Simulation summary

tetragonal Sr2CaZn in I4/mmm was studied in r2SCAN, where its interstitial electron count per f.u. equals 0.05.